Computed values

Task: estimate the r2SCAN+rVV10 result for cubic SrMg(111) on cubic MgTe₂(100).
Answer: shortest nearest-neighbour distance across the interface 2.85 Å and interfacial dipole energy -1.98 eV

Q: What does r2SCAN+rVV10 give for RuAl(110) on top of B-terminated rhombohedral MoB2-type MoB₂(0001)?
A: The reversible work per unit area to separate the interface into two free surfaces is 4.16 J/m², the W_adh (upper limit 2 × metal surface energy) is 4.16 J/m², the equilibrium wetting angle θeq is 57 ° and the interface spacing is 1.81 Å.

Q: What does r2SCAN+rVV10 give for Cmcm BaPdS2(110) on P21/m PbTi3O7(001)?
A: The work per unit area to separate the interface into two free surfaces is 0.93 J/m², the shortest nearest-neighbour distance across the interface is 2.44 Å and the interfacial dipole energy is -1.42 eV.

Task: estimate the r2SCAN with hybrid band edges result for the WSe₂ monolayer/a-Si₀.₇P₀.₃O₂.₁₅ interface (remark: a learned potential made the glass; this method failed its lab check).
Answer: barrier height for electrons going from the semiconductor to the insulator 2.41 eV and barrier height for holes going from the semiconductor to the insulator 5.197 eV

Q: What does HSE06 + SOC give for the Si₁₋ₓGeₓ (x = 0.71875)–Si heterointerface grown on Si₀.₂₁₈₇₅Ge₀.₇₈₁₂₅(001)?
A: The barrier height for electrons going from the first layer to the second layer is -0.659 eV, the barrier height for holes going from the first layer to the second layer is 0.371 eV, the calculated energy gap of the first layer is 0.898 eV and the calculated energy gap of the second layer is 0.610 eV.

Task: estimate the r2SCAN with HSE06 band edges result for a largely disordered Be₃Pt/a-ZrO₂ gate stack (remark: a learned potential made the glass; doubtful).
Answer: Schottky barrier Φp 4.035 eV

Q: What does r2SCAN with hybrid band edges give for amorphous Lu0.9Hf0.1O1.55 on GaN (remark: a learned potential made the glass; this method failed a lab check: barrier for electrons)?
A: The barrier height for electrons going from the semiconductor to the insulator is 1.531 eV.

Task: estimate the r2SCAN with HSE06 band edges result for an AuSn contact to CdTe(001) (remark: this method failed its lab check).
Answer: Schottky barrier Φn 0.52 eV and Schottky barrier Φp 0.73 eV

Q: What does r2SCAN give for a crystalline HfTaN₂/a-ZrO₂ gate stack, with 4.5 O/nm² at the interface (remark: a learned potential made the glass)?
A: The Φm,vac (separated metal slab) is 6.138 eV.

Q: What does r2SCAN+rVV10 give for thortveitite-type In₂Si₂O₇(110) on cubic C(111)?
A: The shortest nearest-neighbour distance across the interface is 1.42 Å.

Task: estimate the r2SCAN+rVV10 with HSE06 band edges result for rhombohedral SbI₃(0001) covered by orthorhombic NiGe(011) (remark: this method failed a lab check: a barrier's change between two metals on one substrate).
Answer: Schottky barrier Φn 0.51 eV and Schottky barrier Φp 1.68 eV

Task: estimate the r2SCAN result for interstitial oxygen segregated at the WSi₂(110)/Si(111) interface (0.49×10¹⁴ per cm²) (remark: another sort of site lies lower; an idealized interface; this method failed its lab check).
Answer: electron Schottky barrier height shift, doped minus undoped -0.06 eV